Calculated properties

* ZrHfSbAs in P-3m1: r2SCAN V/N 22.0 A^3/atom